DFT results

(100) Pt₂NiCu₃ surface (C2/m), 7.8 Å thick film by HSE06 => theoretical energy gap 0.0 eV